Within r2SCAN, the (100) surface of LaCu₂GaSn intermetallic in P4/nmm (8.7 Å film) (remark: doubtful: the cells may differ in a second way, such as a distortion that only some of them made, so their differences needn't come from the stated change) is found to have a WF of 4.02 eV.